DFT results

| compound | system | functional | remark | transition level above valence band of 4H-SiC (+1/0) [eV] | transition level above valence band of 4H-SiC (0/-1) [eV] |
|---|---|---|---|---|---|
| C on Si's site with added H near the interface of SiO2 on the polar faces of 4H-SiC | 3.2 Å into the 4H-SiC from interface 1, the Si face, (0001), of 4H-SiC against SiO2 | TASK | one site in one model; the passivant doesn't stay bonded at the defect; the same calculation in HSE06 missed its lab check | 1.23 | 1.96 |